Simulation summary

We ran DFT (LDA) on a Sb-on-Sn substitution in Cu3Sn in P63/mmc, hexagonal (1 in 6) and found that its near-Fermi-level density of states (DOS, window half-width ≈ 0.4 eV) is 0.259 states/eV per atom.

We ran DFT-PBE on an O-on-N substitution (next to 4 In and 2 Sc) in Sc2InN3 in I4/mmm, tetragonal (1 in 15) and found that its calculated largest spacing between adjacent energy levels near the Fermi level is 0.691 eV and its calculated energy separation between the highest filled and lowest empty states is 0.000 eV.